Calculated properties

Na4HgP2 (space group No. 166), O(P) defect by r2SCAN+rVV10 with HSE06 band edges (remark: further charges may be stable) => ZPL (h⁺ capture at q = -1) 0.97 eV, reorganisation energy λ for hole capture by a centre of charge -1 0.58 eV, average phonon energy ⟨ħω⟩ for hole trapping at a defect of charge -1 14 meV, classical hole capture barrier from the configuration coordinate diagram (initial charge -1) 0.06 eV
MgBeSn2As4 (space group I-4), O on As's site by r2SCAN+rVV10 with HSE06 band edges => 0–0 transition energy for electron capture starting from charge state 0 0.81 eV, lattice reorganization energy λ (e⁻ capture, initial q = 0) 0.44 eV, ⟨ħω⟩ (e⁻ capture, initial q = 0) 24 meV, lower bound to the Huang-Rhys S factor for electron capture at a centre in charge state 0 18.3, classical electron capture barrier for charge state 0 0.07 eV
Cs3IO5 (space group No. 63), Cl(O) defect, on the 8g position, fractional coordinates 0.19, 0.75, 0.25 by r2SCAN with HSE06 band edges => ZPL (h⁺ capture at q = -1) 2.44 eV, reorganisation energy λ for hole capture by a centre of charge -1 0.98 eV, average phonon energy ⟨ħω⟩ for hole trapping at a defect of charge -1 45 meV, lower limit on the Huang–Rhys factor for hole capture by a center of charge -1 21.9, classical hole capture barrier from the configuration coordinate diagram (initial charge -1) 0.54 eV, peak photon energy emitted if hole capture by the -1 charge state is radiative 1.46 eV
AgInTe2 (space group No. 122), Ni(In) defect by r2SCAN+rVV10 with HSE06 band edges => 0–0 transition energy for electron capture starting from charge state 0 0.61 eV, lattice reorganization energy λ (e⁻ capture, initial q = 0) 0.14 eV, ⟨ħω⟩ (e⁻ capture, initial q = 0) 13 meV, lower bound to the Huang-Rhys S factor for electron capture at a centre in charge state 0 11.0, classical electron capture barrier for charge state 0 0.37 eV, photoluminescence peak energy for radiative recombination of a conduction-band electron with the defect in charge state 0 0.46 eV